First-principles data

Calculations on Nb5Se4 [I4/m] with SG4 yield a density of states within about 0.4 eV of the Fermi level of 0.545 states/eV per atom.